Computed values

According to r²SCAN, CoNbTe2 (space group Cmce, No. 64) has a calculated bandgap energy of 0.00 eV. At the r²SCAN level, ZrZn2Al (space group P4/mmm, No. 123) shows a calculated bandgap energy of 0.00 eV. According to HSE, TlGaCr2O8 (space group C2/m, No. 12) has a calculated bandgap energy of 3.38 eV. According to PBE0, ordered Na1.5Li1.5AlF6 (space group Ia-3d, No. 230) has a calculated bandgap energy of 10.35 eV.